Simulation summary

r2SCAN run on Hg6SnP4Cl6 (space group P213, no. 198) finished: calculated band gap = 2.65 eV
HSE06 run on C4H12CaO10 (space group P-1, no. 2) finished: calculated band gap = 6.14 eV
r2SCAN run on La4FeSn intermetallic (space group P-1, no. 2) finished: states at Fermi level with spin-orbit coupling = 0.73 per eV per atom
r2SCAN run on Na3Li2RuO6 (sodium lithium ruthenium oxide) (space group C2/m, no. 12) finished: plasma frequency = 0.97 eV, rms Fermi velocity = 1.14 ×10⁵ m/s, resistivity times mean free path = 64.9 ×10⁻¹⁶ Ω m², lowest plasma frequency = 0.84 eV, highest plasma frequency = 1.12 eV, resistivity times mean free path along best axis = 52.1 ×10⁻¹⁶ Ω m²